Simulation summary

wurtzite BeS (space group P63mc)
functional: PBEsol on HSE06 bands + spin-orbit coupling
μn (∥ c, T = 300 K): 730.8 cm² V⁻¹ s⁻¹
hole mobility μh at 300 K (averaged over directions): 148.8 cm² V⁻¹ s⁻¹
hole mobility in the ab plane at 300 K: 169.8 cm² V⁻¹ s⁻¹
out-of-plane (c-axis) hole mobility at 300 K: 106.9 cm² V⁻¹ s⁻¹
μp (∥ strained plane, avg., 300 K): 138.4 cm² V⁻¹ s⁻¹
hole mobility μ⊥ at 300 K (perpendicular to the strain plane): 169.8 cm² V⁻¹ s⁻¹